First-principles data

G0W0@r2SCAN predicts that Ga₄O₉Sr₃ (P-1) has a quasi-particle gap from single-shot GW of 5.56 eV.
r2SCAN predicts that the neutral point defect V_N in B₂Ce₃N₄ (Immm) (N-rich) has a defect formation energy of 3.57 eV.